Simulation summary

Crystal  Case  Theory  Remark  Result
loss of the acetylacetonate ligand from Ir(acac)(CO)2* to give Ir(CO)2* + acac* on Ir(211) bearing 7.7 preadsorbed O per nm²  1.82 nm² cell, acac: acetylacetonate  rev-vdW-DF2  this method missed its lab check on clean surfaces' barriers  energy of the transition state relative to the gas-phase reactant -0.60 eV; energy of the transition state less that on the clean surface, both relative to the gas 3.70 eV
HCl(ads) → Cl(ads) + H(ads) on NbSi2(10-12) (Si termination) with 5.2 Cl nm⁻² preadsorbed  cell cross-section 1.53 nm^2  r²SCAN+rVV10//rev-vdW-DF2  the same calculation in rev-vdW-DF2 missed its lab check on clean surfaces' barriers; any barrier to entering the layer is left out  energy of the transition state relative to the gas-phase reactant -0.04 eV
SiH3N(CH3)2* → N(CH3)2* + SiH3* step on a mixed Co/Si-terminated CoSi(100) slab carrying 1.9 co-adsorbed Cp per nm²  cell cross-section 1.56 nm^2  r²SCAN+rVV10//rev-vdW-DF2  the same calculation in rev-vdW-DF2 missed its lab check on clean surfaces' barriers; the slab's lower magnetic state isn't used  energy of the transition state relative to the gas-phase reactant -0.97 eV
bond-breaking step MoI4* → MoI3* + iodine adatom on molybdenum (110) with a preadsorbed CH3 density of 7.1 nm⁻²  cell cross-section 1.12 nm^2  rev-vdW-DF2  this method missed its lab check on clean surfaces' barriers; the layer rearranges into a higher form than its reference, and a lower one may exist  energy of the transition state relative to the gas-phase reactant -0.72 eV
dissociation of Ti(CH3)Cl3* into Ti(CH3)Cl2* and Cl* on the Si-terminated C54 TiSi2(111) surface precovered with 17.6 H atoms/nm²  cell cross-section 1.36 nm^2  rev-vdW-DF2  this method missed its lab check on clean surfaces' barriers; the layer has a lower arrangement that the search missed; the barrier may be far too high, as the path may not begin at the reactant's lowest pose; the saddle has no imaginary mode on a rigid slab; the surface itself rearranges; the search may have missed a lower arrangement of the layer; may include a further rebuilding of the surface  energy of the transition state relative to the gas-phase reactant 0.34 eV; energy of the transition state less that on the clean surface, both relative to the gas 0.66 eV
reaction Ru(cymene)(chd)* → Ru(chd)* + cymene* on Ru(10-15) precovered with 5.9 CO per nm²  1.69 nm² cell, chd: 1,3-cyclohexadiene, cymene: p-cymene  RPBE//rev-vdW-DF2  the barrier may be too high, as the path starts above the reactants' lowest state; any barrier to entering the layer is left out; only an estimate, as no saddle converged  energy of the transition state relative to the gas-phase reactant 2.80 eV
reaction HCOOH* → HCO* + OH* on Rh(211) precovered with 1.7 (MeCp) per nm²  cell cross-section 1.78 nm^2  RPBE//rev-vdW-DF2  the layer has a lower arrangement that the search missed; any barrier to entering the layer is left out  energy of the transition state relative to the gas-phase reactant 0.21 eV
cyclo[CH(CH2CH3)CH2CH2CH2CH2]* -> cyclo[C(CH2CH3)CH2CH2CH2CH2]* + H* on Al-terminated NiAl(100)  -  RPBE//rev-vdW-DF2  further bonds break past the saddle  energy of the transition state relative to the gas-phase reactant 1.52 eV
surface reaction WOCl4_ad → WCl4_ad + O_ad on Si-terminated WSi2(112) (tetragonal phase) in the presence of 7.2 coadsorbed H per nm²  cell cross-section 1.24 nm^2  RPBE//rev-vdW-DF2  the layer rearranges into a higher form than its reference, and a lower one may exist; any barrier to entering the layer is left out; DFT didn't follow the whole path  energy of the transition state relative to the gas-phase reactant 1.35 eV
reaction Pt(CH3)2(CO)2* → Pt(CH3)(CO)2* + CH3* on Si-terminated PtSi(011) (axes b < a < c) precovered with 5.7 I per nm²  cell cross-section 1.58 nm^2  RPBE//rev-vdW-DF2  the surface itself rearranges; the layer rearranges into a higher form than its reference, and a lower one may exist  energy of the transition state relative to the gas-phase reactant 3.70 eV
reaction Ni(CH2CHCH2)(Cp)* → Ni(CH2CHCH2)* + (Cp)* on Ni-terminated δ-Ni2Si(100) (axes b < a < c) precovered with 2.9 N(CH3)2 per nm²  cell cross-section 1.05 nm^2  r²SCAN+rVV10//rev-vdW-DF2  the same calculation in rev-vdW-DF2 missed its lab check on clean surfaces' barriers; the barrier may be too high, as the path starts above the reactants' lowest state; the layer rearranges into a higher form than its reference, and a lower one may exist  energy of the transition state relative to the gas-phase reactant -0.58 eV
the reaction Ta(CH3)3Cl2* → Ta(CH2)(CH3)2Cl2* + H* on Al-terminated Al3Ta(110) precovered with 17.9 Ta per nm²  1.4 nm² cell  RPBE//rev-vdW-DF2  -  energy of the transition state relative to the gas-phase reactant -3.25 eV
dissociation of adsorbed Al(acac)(CH3)2 into adsorbed Al(acac)(CH3) and CH3 on Ni(111)  acac: acetylacetonate  optB88-vdW//rev-vdW-DF2  the same calculation in rev-vdW-DF2 missed its lab check; DFT didn't follow the whole path  energy of the transition state relative to the gas-phase reactant -1.15 eV
the reaction Al(N(CH3)2)3* → Al(N(CH3)2)2* + N(CH3)2* on Al-terminated θ-CuAl2(001) precovered with 15.9 Al per nm²  1.83 nm² cell  optB88-vdW//rev-vdW-DF2  the same calculation in rev-vdW-DF2 missed its lab check on clean surfaces' barriers; the surface itself rearranges  energy of the transition state relative to the gas-phase reactant -2.07 eV; energy of the transition state less that on the clean surface, both relative to the gas -0.11 eV
Si3H8* → SiH3SiHSiH3* + H* on I-precovered, Si-terminated Mo3Si(110) (5.9 I/nm²)  cell cross-section 1.35 nm^2  r²SCAN+rVV10//rev-vdW-DF2  the same calculation in rev-vdW-DF2 missed its lab check on clean surfaces' barriers; the layer rearranges into a higher form than its reference, and a lower one may exist  energy of the transition state relative to the gas-phase reactant 0.71 eV
reaction AlH3(N(CH3)3)* → AlH2(N(CH3)3)* + H* on Al-terminated RuAl(100) precovered with 2.5 Me-amd per nm²  1.61 nm² cell, Me-amd: N,N'-dimethylacetamidinate  RPBE//rev-vdW-DF2  any barrier to entering the layer is left out  energy of the transition state relative to the gas-phase reactant 0.95 eV
the reaction AlCl3* → AlCl2* + Cl* on Al-terminated Al3Ti(110) precovered with 17.9 Ti per nm²  1.4 nm² cell  optB88-vdW//rev-vdW-DF2  the same calculation in rev-vdW-DF2 missed its lab check on clean surfaces' barriers; the surface itself rearranges; the program warned about an electronic state  energy of the transition state relative to the gas-phase reactant -3.36 eV; energy of the transition state less that on the clean surface, both relative to the gas -1.57 eV